DFT results

3C-SiC, carbon-site aluminum (AlC), charge state +1, 2 unpaired electrons, free-carrier scattering neglected by PBEsol (partly with r2SCAN force constants) + T-matrix and Boltzmann transport (remark: the same calculation in r2SCAN missed its lab check on dopants that give free carriers; the defect's scattering is probably a little low; leaves out scattering by the defect's spin or reorientation; may not be converged in the phonon mesh; rough, as it's largely extrapolated to long waves; rough, as its electronic state depends on the k-points; sensitive to a small gap between the defect's levels) -> lattice thermal conductivity at 300 K for a defect concentration of 1 × 10²¹ cm⁻³ 63.6 W/(m·K)